Calculated properties

Compound	Space group	System	Theory	Remark	Specific surface energy [J m⁻²]	experimental value
SiO2	I-4	(110) surface, 18.8 Å film	PBE	-	1.59	SiO2 (phase not stated): mean surface energy = 0.3 J/m²
titanium molybdenum nitride TiMoN2	P-3m1, #164	(10-10)-oriented surface, 7.3-Å-thick slab	PBE	doubtful: it includes the strain energy of another functional's geometry	2.16	-
(110)-oriented NaCl-type HfC surface	-	9.7-Å-thick slab	PBE	doubtful: it includes the strain energy of another functional's geometry	3.85	HfC (phase not stated): mean surface energy = 1.825 J/m² (1773 K, multiphase equilibrium)
(100)-oriented WGeSi surface	C2/m, #12	4.1-Å-thick slab	PBE	doubtful: it includes the strain energy of another functional's geometry	1.73	-
Co-Cu compound CoCu	P-3m1, #164	(10-10)-oriented surface, 4.4-Å-thick slab	MEAM (force field)	-	1.59	-
(11-20)-oriented ordered Zr0.5Ti0.5N surface	P-6m2, #187	4.6-Å-thick slab	PBE	-	2.39	-
niobium phosphide NbP	P-6m2, #187	(11-20)-oriented surface, 9.9-Å-thick slab	PET-OMAD-S (machine-learned potential)	-	2.42	-
(110)-oriented chalcopyrite CuGaS2 surface	-	7.5-Å-thick slab	PET-OMat-S (machine-learned potential)	-	0.42	-